molybdenum cobalt silicide MoCo3Si5 [I-4m2, No. 119] by LDA -> density of states within about 0.4 eV of the Fermi level 0.306 states/eV per atom
chromium nickel nitride CrNiN2 [I-42d, No. 122], (110) surface, 4.5 Å film by r2SCAN (remark: doubtful) -> density of states within about 0.2 eV of the Fermi level 0.539 states/eV per atom, spin polarisation near the Fermi level 35.16 %, largest spin moment on one atom 1.579 μB
bismuth aluminum oxide BiAlO3 [Pcca, No. 54], (001) surface, 19.6 Å film by SOGGA -> electron affinity 3.53 eV
HfNbS2Te2 [P2/m], sheet, 2 layers by r²SCAN+D3(BJ) -> work function 4.82 eV